{"formula": "monoclinic Ag5CuSn2", "sg": "Pm, no. 6", "xc": "r2SCAN", "atomic volume [Å3/atom]": 18.1}